## tetragonal ordered Zn$_{0.5}$Cd$_{0.5}$Te [P$\bar{4}$m2]
LDA (VWN) results
remark: doubtful: it includes the strain energy of another functional's geometry
energy of mixing from CdTe and ZnTe in the F-43m structure: 10.72 meV/atom